Calculated properties

Hf<sub>2</sub>N<sub>2</sub>O (C2/m), (100) surface, 17.7-Å-thick slab by PBEsol -> conduction band minimum below the vacuum level 2.96 eV
TlHBr<sub>2</sub> (I4/mcm), (100) surface, 3.7-Å-thick slab by HISS -> conduction band minimum below the vacuum level 3.00 eV
Pd<sub>2</sub>GeO<sub>6</sub> (C2/m), 2D sheet, 1L by HLE16 -> conduction band minimum below the vacuum level 8.62 eV
HgZn<sub>4</sub>S<sub>3</sub>Se<sub>2</sub> (Imm2), (100) surface, 5.9-Å-thick slab by r2SCAN -> conduction band minimum below the vacuum level 3.95 eV